| formula | space group | case | functional | remark | result |
|---|---|---|---|---|---|
| Ti2N | P42/mnm, No. 136 | vacancy-mediated migration of Co, occupying the Ti lattice site, associated with a missing Ti atom | PBEsol on r2SCAN geometries | the same calculation in r2SCAN missed its lab check | activation energy for diffusion with a frozen-in vacancy concentration 1.80 eV |
| gas-phase dissociation MoCl4(NEt2)⁻ → MoCl4 + NEt2⁻ | - | - | ωB97M-V//ωB97X-D3(BJ) | not checked against measurements | ΔE_diss(0 K) 4.79 eV |